Simulation summary

At the RPBE level, C diffusion in bulk Cu (remark: the same calculation in r2SCAN missed its lab check) shows an energy barrier for interstitial C migration of 1.06 eV.